DFT results

compound  symmetry  system  functional  remark  result
Ra2AuInO4  P4/mmm, no. 123  -  PBEsol  -  calculated widest gap near the Fermi level 1.241 eV; calculated gap between filled and empty levels 1.241 eV
CaTl2O4  Cmcm, no. 63  -  TPSSh  -  calculated widest gap near the Fermi level 0.706 eV; calculated gap between filled and empty levels 0.706 eV
Ga2AlP2As  P1, no. 1  V_Ga× (site 3 of 4), supercell of 24 atoms  PBEsol+D3(BJ)  -  calculated widest gap near the Fermi level 0.994 eV; calculated gap between filled and empty levels 0.000 eV
Be2Zn3SSe4  I-4m2, no. 119  Be_i×, supercell of 50 atoms  DD-r2SCANH  -  calculated widest gap near the Fermi level 1.816 eV; calculated gap between filled and empty levels 1.816 eV
La2FeAlO6  I4/m, no. 87  Cd_Fe, 1 in every 4 substituted  HSE06  not the ground state  calculated widest gap near the Fermi level 1.413 eV; calculated gap between filled and empty levels 1.333 eV; net spin moment of the cell 14 μB; largest spin moment on one atom 4.141 μB
AgCrTiS4  P2/m, no. 10  Cr_Ti×, supercell of 28 atoms  N12-SX  doubtful: the moment doesn't fit the electron count, so bands are partly filled on this k-mesh  calculated widest gap near the Fermi level 0.760 eV; calculated gap between filled and empty levels 0.000 eV; net spin moment of the cell 14.73 μB; largest spin moment on one atom 2.779 μB
Na15PbLi16S16  I4mm, no. 107  -  PBEsol0  -  calculated widest gap near the Fermi level 2.178 eV; calculated gap between filled and empty levels 1.765 eV; largest spin moment on one atom 0.313 μB
Zn3Al2Se6  R3, no. 146  Sc_Al (site 1 of 2), 1 in every 8 substituted  r2SCAN  -  calculated widest gap near the Fermi level 2.333 eV; calculated gap between filled and empty levels 2.333 eV